Computed values

Compound; Space group; Theory; Remark; Formation energy per atom [eV per atom]; experiment
Sr2PdLi; P4/mmm; SCAN; -; -0.3; -
Ir7Al; I4/mmm, #139; HSE06 hybrid DFT; -; -0.2; -
Sb2Ga2Se3Te3; R3m; rev-vdW-DF2; -; -0.2; -
SrCu2O3; Pmmn, #59; MS0; doubtful: it includes the strain energy of another functional's geometry; -1.5; -
RhAsS; Pmn21, #31; WC; doubtful: it includes the strain energy of another functional's geometry; -0.7; -
OF2; Pnma; SevenNet-0 (machine-learned potential); doubtful: it includes the strain energy of another functional's geometry; 0.2; -
TiTa2Mo; P4/mmm, #123; rMS-RPBEl; -; -0.1; -
Ba2RuCoO6; Fm-3m, #225; WC; doubtful: it includes the strain energy of another functional's geometry; -1.8; -
YClAt2; R3m; PET-MAD-S 1.6+D3(BJ) (machine-learned potential); -; -1.7; -
Y2ScInSb4; I-4m2; r2SCAN meta-GGA; -; -0.9; -
LaPtPdIn2; P4/nmm, #129; DFT (PBEsol); -; -0.7; -
RbTlIn2ICl3; Pm, #6; PET-OMat-S (machine-learned potential); -; -1.2; -
KGaSiS4; C2, #5; rSCAN; doubtful: it includes the strain energy of another functional's geometry; -1.0; -
W2V2S5Te3; P3m1; rev-vdW-DF2; -; -0.7; -
Mg3Lu4Al; P4/mmm, #123; MS-B86bl; -; -0.1; -
Ir2ZnGa; Fm-3m, #225; PET-MAD-S 1.6 (machine-learned potential); -; -0.4; -
VRuCoIn; P4mm, #99; AM05; doubtful: it includes the strain energy of another functional's geometry; -0.1; -
Cs4Mg2SnSi; Amm2; PBEsol+D3(BJ); -; -0.2; -
Sr2TiRuO6; Fm-3m; LAK; -; -2.8; -
tetragonal CaTiO3; -; DFT (PBEsol); -; -3.3; CaTiO3 (perovskite, orthorhombic, Pnma): formation enthalpy -1661 kJ/mol, or -3.4423 eV/atom (298 K)
Pt3Ga2; P-3m1, #164; PET-MAD-S 1.6 (machine-learned potential); doubtful: this method may have relaxed the cell to another structure than the given one; -0.6; -
ThCu2P2; P-3m1, #164; TM; -; -0.8; -
Ag5Au2SnSb; Imm2, #44; DFT-LDA; doubtful: it includes the strain energy of another functional's geometry; 0.1; -
Sn7Ge5; Cm, #8; PET-OMAD-S (machine-learned potential); -; 0.1; -